Computed values

1. InScY2N4 (Cmmm), ε_biax = -1.2% in the (001) plane: GGA-PBEsol strain-induced change in total energy 4.651 meV/atom, average in-plane normal stress (+ tensile, − compressive) -4.786 GPa
2. La3CdO (Pm-3m), ε_[110] = +1%, uniaxial: GGA-PBEsol strain-induced change in total energy 0.627 meV/atom, σ_uniaxial (tensile > 0) 0.844 GPa
3. Al2NP (Pmn21), +3% biaxial strain in the (001) plane: GGA-PBEsol strain-induced change in total energy 21.68 meV/atom, average in-plane normal stress (+ tensile, − compressive) 7.591 GPa
4. SnBi4S7 (P-3m1), -1.2% uniaxial strain along [11-20]: r2SCAN+rVV10 strain-induced change in total energy 0.867 meV/atom, σ_uniaxial (tensile > 0) -0.895 GPa
5. Zn3BeS4 (P-43m), ε_[001] = +0.8%, uniaxial: PET-OMat-S (machine-learned potential) strain-induced change in total energy 0.299 meV/atom, σ_uniaxial (tensile > 0) 0.605 GPa
6. rutile (TiO2), shear strain of +5.4% between the [110] and [001] directions: SCAN+rVV10 strain-induced change in total energy 11.98 meV/atom, shearing stress 6.689 GPa
7. Nb2O5 (C2/m), ε_[100] = +1.6%, uniaxial: r²SCAN strain-induced change in total energy 0.473 meV/atom, σ_uniaxial (tensile > 0) 0.535 GPa
8. C15 Cr2Nb, ε_[110] = +1.2%, uniaxial: PET-OMat-S (machine-learned potential) strain-induced change in total energy 0.998 meV/atom, σ_uniaxial (tensile > 0) 1.922 GPa
9. InCdPS (R3m), +2.4% [0001] uniaxial strain, lateral dimensions fixed: GGA-PBEsol strain-induced change in total energy 4.053 meV/atom, σ_uniaxial (tensile > 0) 2.605 GPa
10. HfMg2O4 (C2/m), ε_biax = -2.25% in the (100) plane: GGA-PBEsol strain-induced change in total energy 10.37 meV/atom, average in-plane normal stress (+ tensile, − compressive) -5.808 GPa
11. NaLiAu2F8 (C2/m), +2.4% biaxial strain in the (001) plane: GGA-PBEsol strain-induced change in total energy 3.108 meV/atom, average in-plane normal stress (+ tensile, − compressive) 1.358 GPa
12. GaHg2AgS4 (I-42m), ε_biax = -1% in the (001) plane: PET-OMat-S (machine-learned potential) strain-induced change in total energy 0.777 meV/atom, average in-plane normal stress (+ tensile, − compressive) -0.515 GPa
13. CdZn2SSe2 (Cm), +2% uniaxial strain along [100]: Stillinger-Weber (force field) strain-induced change in total energy 2.741 meV/atom, σ_uniaxial (tensile > 0) 1.923 GPa
14. BiTaNa2O6 (R3), ε_biax = -0.8% in the (10-10) plane: MACE-MPA-0 (machine-learned potential) strain-induced change in total energy 1.189 meV/atom, average in-plane normal stress (+ tensile, − compressive) -1.843 GPa
15. cubic diamond (C), ε_[111] = +2.4%, uniaxial: LDA strain-induced change in total energy 10.39 meV/atom, σ_uniaxial (tensile > 0) 28.07 GPa
16. Lu4Ba3O9 (R32), ε_biax = +1% in the (0001) plane: r²SCAN strain-induced change in total energy 2.615 meV/atom, average in-plane normal stress (+ tensile, − compressive) 2.574 GPa